Fd-3m diamond doped to a level of 1.4×10²¹/cm³ by replacing 0.781% of its C with Bi, periodic array of neutral dopants, at the undoped r2SCAN lattice, no spin-orbit coupling / r2SCAN (remark: not checked against measurements; its carriers are neither clearly free nor bound) / ΔE on doping of the lowest split VBM level: -0.770 eV / spectral weight (SW) of the lowest of the levels split from the top of the valence band: 19 % / doping-induced shift of the second-lowest VBM-derived level: 0.203 eV / SW of the 2nd-lowest VBM sublevel: 77 %
the aqueous oxidation of the Ge-Te bond of GeH2(OH)-TeGeH3 (a cluster model of GeTe) by H2O2, 3 further explicit waters, etchant at 1 mol/L, a second alternative to the lowest path found, multistep oxidation / ωB97M-V/SMD//B3LYP-D4 (remark: this method missed its lab check) / overall free-energy barrier ΔG‡ (25 °C, largest climb from the reactants or any earlier minimum): 126.2 kJ mol⁻¹
a shorted capacitor of wurtzite GaN (0001) between SrO-ended SrNbO3(001) electrodes, 8 cation planes thick, cubic perovskite SrNbO3 strained to fit the film, abrupt single-domain model / HSE06 band edges on the r²SCAN+rVV10 line-up (remark: this method missed its lab check; an electrode reconstructed; carriers spilled into the film in r2SCAN+rVV10, so barriers and fields reflect a pinned band edge, not the interface; in GaN, electron barriers came out too high and hole barriers too low) / conduction-band offset from the electrode Fermi level (P away from the interface): 2.61 eV / n-type Schottky barrier with polarisation pointing towards the interface: -0.17 eV / hole Schottky barrier height with polarization pointing away from the interface: 0.63 eV / hole Schottky barrier height with polarization pointing toward the interface: 3.41 eV
hydroxylated m-HfO2(-111) with 2.3 terminal OH, 2.3 bridging OH and 2.3 H2O per nm², surface O atom (bonded to H and 3 Hf; donating an H bond to O; 1.5 Å below the adsorbate-free surface's top heavy atom) beside reacted acetylacetone (enol) (split into C5H7O2 (on Hf) and H (on O)), coverage 0.76 per nm² / r²SCAN on r²SCAN+rVV10 geometries (remark: other products may be lower) / Q_Bader of O (ground state): -1.39 e / q_Bader(O) with the core hole (hole charge included): -0.88 e
oxidation of the In–As bond in the InAs cluster model In(OH)2(H2O)-AsH2 by Br2 in aqueous solution, 3 further explicit waters, etchant at 1 mol/L, an alternative to the lowest path found, multistep oxidation / LC-ωPBE-D3(BJ)/SMD//B3LYP-D4 (remark: this method missed its lab check; rough, as a constrained structure stands in for a saddle; the metal has fewer neighbors than in many solids, so may react far more easily than its film; the metal may hold too few waters; ωB97M-V's barriers on metals are below measured ones) / overall free-energy barrier ΔG‡ (25 °C, largest climb from the reactants or any earlier minimum): 7.0 kJ mol⁻¹
polar orthorhombic (Pca21) HfO2 with Ca on 6.25% of the cation sites and Nb on 12.5% of the cation sites, stress-free, one quasi-random Hf26Nb4Ca2O64 cell, single domain, axis 1 the long one and 3 along the polarization as counted from fluorite / LDA (remark: not checked against measurements; linear only in small strains) / piezoelectric strain coefficient d33: -1.7 pm/V / piezoelectric strain coefficient d31: -2.1 pm/V / piezoelectric strain coefficient d32: -2.1 pm/V / piezoelectric strain coefficient d15: -0.9 pm/V / piezoelectric strain coefficient d24: 10.9 pm/V / effective d33,f of a film clamped by its substrate, along c: -3.08 pm/V
MgZn3Se4 (P-43m), P(Se) center, an ordered alloy / r²SCAN with HSE06 band edges (remark: a charge may not be stable; this method missed its lab check) / highest stable charge state: 2 e
V_Si near the pseudomorphic Ge/Si(001) interface, 7.5 Å into the Si from interface 1, at a site bonded to 4 Si, Fermi level at the VBM of Ge, against Si / HISS (remark: one site in one model; not checked against measurements) / E_form(q = 0): 4.85 eV / E_form(q = -1): 4.72 eV / E_form(q = -2): 4.90 eV
gaseous Ti(NMe2), name: (dimethylamido)titanium / binary-encounter-Bethe (BEB) theory on G0W0 levels//ωB97X-D3(BJ) (remark: not checked against measurements; a ground state's spin is unsure) / Maxwell-averaged electron ionisation rate coefficient ⟨σv⟩ at T_e = 2 eV: 2.1e-15 m³/s / Maxwell-averaged electron ionisation rate coefficient ⟨σv⟩ at T_e = 3 eV: 9.1e-15 m³/s / Maxwell-averaged electron ionisation rate coefficient ⟨σv⟩ at T_e = 5 eV: 3.6e-14 m³/s / Maxwell-averaged electron ionisation rate coefficient ⟨σv⟩ at T_e = 10 eV: 1.3e-13 m³/s
C (carbon) (Fd-3m), nearest-neighbor H(i)–Mg(C) pair, net spin 1 μB at charge 0 and 0 μB at charge -1 / HISS (remark: such values missed their lab check) / lattice relaxation energy in charge state 0, starting from the relaxed structure of charge state -1: 0.22 eV / S (q = 0, from the q = -1 geometry): 2.7 / energy of the effective phonon mode at charge 0, 1D configuration coordinate for the 0/-1 transition: 83 meV / lattice relaxation energy in charge state -1, starting from the relaxed structure of charge state 0: 0.23 eV / S (q = -1, from the q = 0 geometry): 2.7 / energy of the effective phonon mode at charge -1, 1D configuration coordinate for the 0/-1 transition: 86 meV
an O vacancy with added Cl near the interface of SiO2 on the polar faces of GaN, 0.7 Å into the amorphous SiO2 from interface 1, the Ga face, (0001), of GaN against SiO2 / HSE06 (remark: one site in one model) / M_tot (spin) for charge state 0: 1 Bohr magnetons / length of the shortest bond formed by the Cl atom, with Si, charge state 0: 2.142 Å / intrinsic atomic orbital (IAO) partial charge of Cl in charge state 0: -0.10 e / largest local magnetic moment by Hirshfeld analysis, on Ga, charge state 0: 0.53 Bohr magnetons
orthorhombic Hf0.5Zr0.5O2(100) on amorphous SiO2, O atom (bonded to 1 Al at 1.74 Å and 1 Zr at 1.89 Å with an angle of 127°; bonded to the added Al; 0.5 Å into the orthorhombic Hf0.5Zr0.5O2 from the interface) at an O vacancy with 2 Al in place of Hf and Zr beside it (charge 0; 1.1 Å into the orthorhombic Hf0.5Zr0.5O2 from the interface) in a stack / PBEsol ΔSCF on HSE06 geometries (remark: atoms' shifts narrowly missed their lab check; one small model of the interface; the alloy is an ordered stand-in) / E_B(O 1s, with defect) − E_B(O 1s, same atom without defect): -0.25 eV / contribution of initial-state effects to the oxygen 1s XPS shift compared with the same atom without the defect: -0.57 eV / final-state relaxation contribution to the O 1s BE shift vs. the same atom with no defect: 0.32 eV